When Fe on Ti's site in anatase TiO2 (space group I41/amd) (charge +1, spin 3/2, about D2d symmetry, nucleus: Ti with 6 O at 1.88 to 2.01 Å, 3.04 Å from the atom with the most spin, mean of 4 alike) is calculated with DFT-HSE06 (remark: not checked against measurements; a lower, rearranged state exists), the ⁴⁷Ti quadrupolar coupling constant is 7.11 MHz and the asymmetry parameter of the electric-field-gradient (EFG) tensor is 0.07.